Calculated properties

compound, space group, case, functional, mean distance to the nearest neighbour [Å], distance between the film's outermost nuclei [Å], shortest distance between two atoms [Å]
RuNbO4, I41md, "(110)-oriented surface, 4.8 Å film", r²SCAN, 1.903, 4.397, 1.808
In5As2Sb3, Cm, "(010) surface, 4.5 Å film", r²SCAN, 2.663, 3.132, 2.592
HfTiAsP, P-3m1, "(11-20) surface, 9.0 Å film", GGA-PBEsol, 2.447, 7.666, 2.316
Au3In2Bi, Cmcm, "(010)-oriented surface, 7.7 Å film", GGA-PBEsol, 2.755, 6.241, 2.693